Calculations on Y2Pt5Ga4 (space group Fmmm) with r²SCAN yield a volume-normalised absorption cross-section of a small spherical particle in water over 400–700 nm of 20 μm²/μm³ and a volume-normalised absorption cross-section of a small spherical particle in water over 700–1350 nm of 5.5 μm²/μm³. With r²SCAN, we obtain for VPtGa (space group P2_1/m) an average volume per atom of 14.6 Å³/atom. With r²SCAN, we obtain for Hf9W4As (space group P6_3/mmc) a number of 5d electrons per hafnium atom in filled states of 3.0, a centroid of the occupied Hf 5d PDOS (E_F = 0) of -1.87 eV, a number of 5d electrons per tungsten atom in filled states of 5.0, a centroid of the occupied W 5d PDOS (E_F = 0) of -2.27 eV, a number of 4s electrons per arsenic atom in filled states of 1.5 and a centroid of the occupied As 4s PDOS (E_F = 0) of -12.40 eV. With r2SCAN+U, we obtain for Na3Fe3(PO4)4 (space group C2/c) a total magnetic moment per atom of 0.00 Bohr magnetons per atom.